Calculated properties

U2AlC2 [R-3m, No. 166] | r2SCAN | D_calc 12.15 g/cm^3 | cohesive energy per atom 6.22 eV/atom | density of states at the Fermi level 0.765 per eV per atom
GaAl3O6 [R-3, No. 148] | r2SCAN | D_calc 4.66 g/cm^3 | energy relative to the most stable decomposition products 13 meV/atom | cohesive energy per atom 6.06 eV/atom
LaYSnI2 [P2/m, No. 10] | r2SCAN | magnetic moment per atom 0.00 μ_B/atom
Ag2VF6 [P-1, No. 2] | r2SCAN+U | D_calc 5.10 g/cm^3 | energy relative to the most stable decomposition products -30 meV/atom
Cs2NaOsO6 [Fmm2, No. 42] | r2SCAN (remark: the magnetic order is undecided) | maximum local moment m_max 0.81 μ_B | magnetisation μ0M 0.00 T | energy of the lowest non-ferromagnetic order relative to the ferromagnetic state 0.0 meV per magnetic atom
Li4NbSe2Cl3 [R3m, No. 160] | HSE06+D3 | calculated direct band gap 1.83 eV | D_calc 4.02 g/cm^3 | energy relative to the most stable decomposition products 20 meV/atom
Na3Li5Fe4O12 [C2/m, No. 12] | r2SCAN+U | volume per atom 9.4 A^3/atom
NaMnSn2S6 [P312, No. 149] | PBE | magnetic moment per atom 0.00 μ_B/atom